Simulation summary

| Formula | Case | Method | Remark | Adsorbed-product state energy with respect to the isolated reactants (with annealing of the surface) [eV] |
|---|---|---|---|---|
| amorphous TiO2 with 4.1 OH per nm² | reaction Hf(MeCp)2Me(OMe) → Hf(MeCp)2(OMe)* + Me* (Hf(MeCp)2Me(OMe) = methoxo(methyl)bis(methylcyclopentadienyl)hafnium), 1.46 nm² cell | r²SCAN+rVV10 | not checked against measurements; one patch of a glass that a learned potential made | -1.49 |